First-principles data

* Co₂NbZn (space group #225), under biaxial strain of +2.4% in the (001) plane: PET-OMat-S (machine-learned potential) lowest optical phonon at the zone centre (negative if imaginary) 185.0 cm⁻¹
* La2ScAu (space group P4mm): LDA density of states within about 0.2 eV of the Fermi level 1.296 states/eV per atom, mean Fermi velocity 2.841 10⁵ m/s
* AuGeSc (space group #186), -1% [11-20] uniaxial strain: r2SCAN density of states within about 0.2 eV of the Fermi level 0.323 states/eV per atom, energy relative to the unstrained cell 0.730 meV/atom, uniaxial stress, positive in tension -1.238 GPa
* SnBr2I2 (space group C2/c): rVV10 formation energy -0.82 eV/atom
* Ag₂AuLa₂Zn (space group #8): r²SCAN+SOC (remark: doubtful: it includes the strain energy of another functional's geometry) formation energy -0.51 eV/atom
* MgHgO2 (space group R-3m): r2SCAN volume 13.4 Å³/atom
* Ba₃Lu₄O₉ (space group #146), +0.75% [1-100] uniaxial strain: PBEsol lowest optical phonon at the zone centre (negative if imaginary) 32.24 cm⁻¹, mean electronic relative permittivity 4.398, long-wavelength refractive index (mean over directions) 2.097
* Cu2CdGeSeTe3 (space group Cm), +1.5% biaxial strain in the (001) plane: HSE06 calculated band gap 0.66 eV
* Al₂Ga₃N₄P (space group #160), under biaxial strain of -0.5% in the (10-10) plane: PET-OMAD-S (machine-learned potential) lowest optical phonon at the zone centre (negative if imaginary) 70.29 cm⁻¹
* AgNb₃O₈ (space group #15): r2SCAN mean distance from Ag to its 6 nearest neighbours 2.445 Å
* BaGe₄LaNi₂Ru₂ (space group #21): AM05 density of states within about 0.2 eV of the Fermi level 0.620 states/eV per atom
* Ag₃AlZn₂ (space group #65): r2SCAN density of states within about 0.2 eV of the Fermi level 0.195 states/eV per atom